| Compound | Space group | System | Theory | Remark | Electron effective mass [m_e] |
|---|---|---|---|---|---|
| C18H12N4 | P-1 | at 1 GPa | rVV10 | - | 0.98 |
| O<sub>6</sub>SeY<sub>2</sub> | I-42m | -3% equibiaxial strain in (110), other strain components zero | DFT (PBEsol) | - | 0.76 |
| Hg<sub>2</sub>S<sub>7</sub>Zn<sub>5</sub> | I-4m2 | -1% (001) biaxial strain | hybrid DFT (HSE06) | - | 0.21 |
| As<sub>5</sub>B<sub>6</sub>Sb | Pm | -3% (100) biaxial strain | DFT (PBEsol) | - | 0.32 |
| GeLi<sub>8</sub>O<sub>8</sub>Sn | Amm2 | +4.5% shear, axes [010] and [001] | WC | - | 0.57 |
| C12H12Cl4N2Ni | P-1 | - | r2SCAN+D3(BJ) | doubtful | 1.04 |
| As<sub>2</sub>Br<sub>2</sub>OSe | Pm | - | TASK | - | 0.63 |
| SrMg2Ta2O8 | R3m | - | r2SCAN-L | - | 0.52 |
| Br<sub>5</sub>Cs<sub>2</sub>STa | I4mm | - | TPSS | doubtful | 1.54 |
| CH<sub>2</sub>As<sub>4</sub> | P1 | - | rev-vdW-DF2 | - | 0.46 |
| Ge2Bi2Te5 | - | sheet | TASK | doubtful: the result may have an error that comes from the set-up or the analysis | 1.41 |
| AuAlS2 | I-42d | - | DFT (r2SCAN) | - | 0.20 |